{"compound": "bare Cu(111)", "system": "reaction [C5H9O2]* + HfCl4 → Cl* + [C5H9O2]HfCl3* at a full inhibitor layer of pivalic acid (bound by tBuCOOH → C5H9O2* + ½ H2; 3.4 per nm²), 1.48 nm² cell, gas at 10 Pa", "method": "transition-state theory on rev-vdW-DF2//r2SCAN+rVV10", "remark": "not checked against measurements; from a constrained structure, not a true saddle; the top may be a constrained point on the way into the layer; with estimated vibrations", "E_a(from adsorbed state, 250 °C) in the Arrhenius rate law [eV]": 0.86, "log k (base 10, k in s⁻¹) for the surface reaction from the adsorbed state at 250 °C": 5.3, "log10 of the gross forward rate per site in s⁻¹ at 250 °C, not corrected for the reverse reaction": -5.2}
{"compound": "monoclinic Hf₀.₅Zr₀.₅O₂, space group P21/c, doped with scandium (6.25% of cation sites) and containing 1.56% compensating oxygen vacancies", "system": "clamped to the polar phase's (111) plane at +2% biaxial strain, in its own lowest orientation, one quasi-random Hf15Zr15Sc2O63 cell", "method": "PBEsol", "remark": "not checked against measurements", "mean static relative permittivity at constant strain": 20.3, "clamped out-of-plane static dielectric constant, long axis tilted ~55° and 2-fold axis ~55° from the film normal, the normal lying within the obtuse angle": 20.6, "⟨ε_∞⟩": 5.24, "smallest principal component of the clamped static dielectric tensor": 17.1, "intermediate principal clamped static permittivity ε^S": 21.4, "highest principal component of the static clamped-strain permittivity": 22.5}
{"compound": "PtAl", "space_group": "#198", "system": "freestanding [110]-oriented nanowire, 1.5 nm in diameter,, 84 atoms per repeat, as Al42Pt42", "method": "r2SCAN", "remark": "this method missed its lab check on elements' work functions; magnetic here, unlike the bulk, perhaps spuriously", "work function [eV]": 4.60}
{"compound": "HfSi", "space_group": "#62", "system": "0.2 at.% excess Si", "method": "RPBE + dilute-defect thermodynamics", "remark": "the same calculation in r2SCAN missed its lab check on diffusion in compounds", "effective activation energy for diffusion via Hf vacancies along the b axis at 300 °C (formation + migration) [eV]": 3.73, "effective activation energy for diffusion via Si vacancies along the b axis at 300 °C (formation + migration) [eV]": 4.28, "effective activation energy for diffusion along b via the Hf antisite-vacancy pair at 300 °C (formation + migration) [eV]": 11.73, "effective E_a of diffusion by the divacancy mechanism at 300 °C, b direction, sum of formation and migration energies [eV]": 5.14, "effective activation energy for diffusion via Si interstitials along the b axis at 300 °C (formation + migration) [eV]": 4.53}
{"compound": "gas-phase dissociative ionization e⁻ + HfCl2(OEt) → HfCl2 + OEt⁺ (rearranged) + 2 e⁻", "method": "ωB97M-V//ωB97X-D3(BJ)", "remark": "not checked against measurements", "minimum energy thermochemically required for the reaction at 0 K [eV]": 11.35}
{"compound": "polar o-HfO₂ (010) (bulk Pmn2_1, free-standing slab, 4 cation layers)", "system": "indexed on a 3.4 × 5.1 × 3.8 Å cell, bare", "method": "PBEsol on r2SCAN+rVV10 geometries", "remark": "not checked against measurements", "γ_surf (mean of both faces) [J/m^2]": 0.99, "relative energy with the bulk monoclinic (P21/c) phase set to zero [meV per cation]": 513.1, "parent-crystal ΔE vs. bulk monoclinic (P21/c) [meV per cation]": 115.1, "absolute value of the vacuum-level discontinuity across the film [eV]": 0.00}
{"compound": "amorphous Ta2O5 with 4.7 OH per nm²", "system": "reaction O-H* + MoCl5 → O-MoCl4* + HCl at a full inhibitor layer of aniline (bound by aniline + OH* → C6H6N* + H2O; 3.9 per nm²), less one molecule per cell,, 1.27 nm² cell, gas at 10 Pa", "method": "transition-state theory on optB88-vdW//r2SCAN+rVV10", "remark": "not checked against measurements; one patch of a glass that a learned potential made; the adsorbed precursor is ionized, so this holds only at about one per cell; the slab has a lower form; with estimated vibrations", "log k (base 10, k in s⁻¹) for the surface reaction from the adsorbed state at 400 °C": 6.7}
{"compound": "Au2Pb", "space_group": "Fd-3m", "system": "r2SCAN structure", "method": "LAK", "average carrier speed at the Fermi level [×10⁵ m/s]": 6.41}